With r2SCAN+rVV10, with independent particles, we obtain for Pr3SnTe2 in C2/c a film's extinction coefficient k at 248 nm of 1.95 and a film's refractive index n at 248 nm of 2.18.
Calculations on SnSi3Te4 in R3m, no. 160 with r2SCAN+rVV10 with the gap of HSE06, with independent particles yield a film's extinction coefficient k at 248 nm of 2.30 and a film's refractive index n at 248 nm of 1.31.
With r2SCAN, with independent particles, we obtain for Hf2ZrC2 in R-3m a film's extinction coefficient k at 248 nm of 1.76 and a film's refractive index n at 248 nm of 2.37.
With r2SCAN+rVV10, with independent particles, we obtain for Ba4O3 in R-3m, no. 166 a film's extinction coefficient k at 248 nm of 0.75 and a film's refractive index n at 248 nm of 1.95.
With r2SCAN, with independent particles, we obtain for B2 ScMg in Pm-3m, no. 221 a film's extinction coefficient k at 248 nm of 1.94 and a film's refractive index n at 248 nm of 2.19.
Calculations on CrV2S4 in C2/m with r2SCAN, with independent particles yield a film's extinction coefficient k at 248 nm of 1.80 and a film's refractive index n at 248 nm of 2.41.
Calculations on LaAgHg5 in P4/mmm with r2SCAN, with independent particles yield a film's extinction coefficient k at 248 nm of 1.77 and a film's refractive index n at 248 nm of 1.16.
Calculations on Gd2ZrO5 in Pnma with r2SCAN with the gap of HSE06, with independent particles yield a film's extinction coefficient k at 248 nm of 0.00 and a film's refractive index n at 248 nm of 2.27.
Calculations on NaPrPb in Pnma with r2SCAN, with independent particles yield a film's extinction coefficient k at 248 nm of 2.27 and a film's refractive index n at 248 nm of 1.25.
Calculations on BaPd2O4 in I41/a, no. 88 with r2SCAN, with independent particles yield a film's extinction coefficient k at 248 nm of 0.90 and a film's refractive index n at 248 nm of 1.74.
Calculations on In7Sn2 in P-31m, no. 162 with r2SCAN, with independent particles yield a film's extinction coefficient k at 248 nm of 2.55 and a film's refractive index n at 248 nm of 0.22.
With r2SCAN+U+rVV10 with the gap of HSE06, with independent particles, we obtain for HoCrTeO6 in P-31c, no. 163 a film's extinction coefficient k at 248 nm of 0.12 and a film's refractive index n at 248 nm of 2.26.
Calculations on delafossite silver ferrite in R-3m, no. 166 with r2SCAN+U with the gap of HSE06, with independent particles yield a film's extinction coefficient k at 248 nm of 1.55 and a film's refractive index n at 248 nm of 3.00.
Calculations on InAs4Te7 in P-3m1, no. 164 with r2SCAN+rVV10, with independent particles yield a film's extinction coefficient k at 248 nm of 1.91 and a film's refractive index n at 248 nm of 0.65.
With r2SCAN, with independent particles, we obtain for LaNiHg in Cmcm, no. 63 a film's extinction coefficient k at 248 nm of 2.12 and a film's refractive index n at 248 nm of 1.16.
Calculations on Pd2Au in Immm, no. 71 with r2SCAN, with independent particles yield a film's extinction coefficient k at 248 nm of 1.83 and a film's refractive index n at 248 nm of 1.35.
Calculations on Sc4S3 in Cmmm with r2SCAN, with independent particles yield a film's extinction coefficient k at 248 nm of 1.17 and a film's refractive index n at 248 nm of 2.05.
With r2SCAN, with independent particles, we obtain for Ti2GaAl in P4/mmm a film's extinction coefficient k at 248 nm of 2.05 and a film's refractive index n at 248 nm of 2.76.
With r2SCAN, with independent particles, we obtain for ZrPd3In2 in P-3m1, no. 164 a film's extinction coefficient k at 248 nm of 2.35 and a film's refractive index n at 248 nm of 2.03.
Calculations on Bi16Te3 in R-3m, no. 166 with r2SCAN+rVV10, with independent particles yield a film's extinction coefficient k at 248 nm of 1.75 and a film's refractive index n at 248 nm of 0.84.
With r2SCAN with the gap of HSE06, with independent particles, we obtain for La2IrO6 in P21/c, no. 14 a film's extinction coefficient k at 248 nm of 0.25 and a film's refractive index n at 248 nm of 1.78.
With r2SCAN, with independent particles, we obtain for YNiZn in P-62m a film's extinction coefficient k at 248 nm of 2.03 and a film's refractive index n at 248 nm of 1.37.
Calculations on ZrNi4Zn in F-43m with r2SCAN, with independent particles yield a film's extinction coefficient k at 248 nm of 2.69 and a film's refractive index n at 248 nm of 1.87.
Calculations on MgMnSi in P4/nmm with r2SCAN, with independent particles yield a film's extinction coefficient k at 248 nm of 2.49 and a film's refractive index n at 248 nm of 2.22.
With r2SCAN+rVV10, with independent particles, we obtain for RbPb2Sn2 in I4/mmm, no. 139 a film's extinction coefficient k at 248 nm of 2.37 and a film's refractive index n at 248 nm of 1.00.
Calculations on ZnMnFe4O8 in F-43m with r2SCAN+U with the gap of HSE06, with independent particles yield a film's extinction coefficient k at 248 nm of 0.82 and a film's refractive index n at 248 nm of 2.13.
With r2SCAN+U with the gap of HSE06, with independent particles, we obtain for TbFeO3 (terbium orthoferrite) in Pnma, no. 62 a film's extinction coefficient k at 248 nm of 0.94 and a film's refractive index n at 248 nm of 2.96.
With r2SCAN with the gap of HSE06, with independent particles, we obtain for MgMoF6 in R-3, no. 148 a film's extinction coefficient k at 248 nm of 0.00 and a film's refractive index n at 248 nm of 1.61.
With r2SCAN+rVV10, with independent particles, we obtain for Ru2Zn3Sn2 in Pnma a film's extinction coefficient k at 248 nm of 2.82 and a film's refractive index n at 248 nm of 2.61.
Calculations on brownmillerite Sr2MnGaO5 with r2SCAN with the gap of HSE06, with independent particles yield a film's extinction coefficient k at 248 nm of 0.23 and a film's refractive index n at 248 nm of 2.35.
With r2SCAN, with independent particles, we obtain for Ti3Ga2N in P4132, no. 213 a film's extinction coefficient k at 248 nm of 2.51 and a film's refractive index n at 248 nm of 2.44.
With r2SCAN, with independent particles, we obtain for Ga7Pb2 in P-31m a film's extinction coefficient k at 248 nm of 2.73 and a film's refractive index n at 248 nm of 0.43.